Calculated properties

| crystal | symmetry | case | theory | remark | result |
|---|---|---|---|---|---|
| AlSiCN | P3m1 | - | DFT-r2SCAN | - | powder SHG coefficient 3.41 pm/V; d$_{max}$ for E(2ω) ∥ E(ω) 4.97 pm/V; Miller's ratio 0.041 pm/V |
| barium zinc chloride BaZnCl$_{4}$ | Pnna | for T = 300 K | r2SCAN+rVV10 | - | phonon frequency below which 50% of the heat is carried for a grain size of 100 nm 30 1/cm; phonon frequency below which 90% of the heat is carried for a grain size of 100 nm 103 1/cm |
| silver bismuth sulfide AgBi$_{3}$S$_{5}$ | C2/m | negative charge carriers (e⁻) | r2SCAN with spin–orbit coupling | The undoped crystal's own electrons and holes change the coefficient by 10 μV/K or more up to 10¹⁹ per cm³ at 600 K and up to 10¹⁹ at 900 K, and the second set's often at heavier doping and lower temperature too. Those values hang on the gap, and on giving electrons and holes the same relaxation time. r2SCAN usually makes a gap too narrow. HSE06 gives these bands a gap of 0.64 eV | (S²σ/τ)_max at T = 300 K 4.1 ×10¹⁰ W/(m K² s); (S²σ/τ)_max at T = 600 K 10 ×10¹⁰ W/(m K² s); (S²σ/τ)_max at T = 900 K 15 ×10¹⁰ W/(m K² s) |
| Y2O(CN2)2 | C2/c | - | DFT-r2SCAN | - | phonon free energy at 50 K 100 meV atom⁻¹; phonon free energy at 100 K 99 meV atom⁻¹; phonon free energy at 200 K 91 meV atom⁻¹; phonon free energy at 298 K 77 meV atom⁻¹; phonon free energy at 600 K 1 meV atom⁻¹; phonon free energy at 1000 K -149 meV atom⁻¹ |